crystal & symmetry & functional & εs & lab value \\
\hline
rock-salt MgS & Fm-3m & r2SCAN meta-GGA & 14 & static permittivity 11 (rock salt) \\